PBEsol predicts that the Co3CuPt4 (110) surface (space group P4/mmm) (3.8 Å slab) has a surface energy σ of 2.44 J m⁻².
HSE06 predicts that Be substituting for Sn in Ni3Sn (space group P63/mmc) (1 in 6) has a D(E) averaged from about 0.4 eV below to about 0.4 eV above EF of 0.464 states/eV per atom.
r2SCAN gives a neutral Ni-on-Cu antisite (next to 8 Al, 5 Cu and 1 Ni) in PtNi2Cu3Al6 (space group P4mm) (48-atom cell) an average outward relaxation of the first-neighbor shell around the defect of -0.030 angstrom and a largest host-atom relaxation distance of 0.202 angstrom.
PBEsol predicts that Co2Ni4Zr (space group I4/mmm) has a unit-cell parameter a of 5.990 angstrom, a c of 4.608 angstrom, a mass per unit volume of 8.916 g/cm^3, a mean distance to the closest neighbouring atom of 2.366 angstrom and a minimum interatomic distance of 2.304 angstrom.
HSE06 predicts that Sn_Bi (site 2 of 2) in BaBiO3 (space group R3) (1 in every 8 substituted) has an average distance from the dopant site to its 6 nearest neighbors of 2.100 angstrom and a per-atom volume change ΔV/V0 of -0.939 %.
r2SCAN predicts that Mo_Ir (site 2 of 2) in IrTa (space group Pmma) (1 in every 12 substituted) has a unit-cell parameter a of 13.83 angstrom, a length of lattice vector b of 2.917 angstrom, a c of 4.787 angstrom and a per-atom volume change ΔV/V0 of 0.849 %.
HSE12s predicts that the ordered AlAs0.4Sb0.6 (010) surface (space group Cm) (6.3 Å slab) (remark: doubtful: it includes the strain energy of another functional's geometry) has a surface energy σ of 0.73 J m⁻².
rev-vdW-DF2 gives In2Se3Ti (space group P2_1/m) a formation energy of -0.73 eV per atom.